Computed values

* monoclinic SnRuY$_{2}$Si (space group #12): r2SCAN principal EFG component V$_{zz}$ at the Si site -3.50 ×10²¹ V/m², EFG asymmetry parameter η at the Si site 0.79
* tetragonal CuPd$_{9}$Nb$_{2}$ (space group #123): r2SCAN maximum ρλ over the transport axes 52.8 ×10⁻¹⁶ Ω m²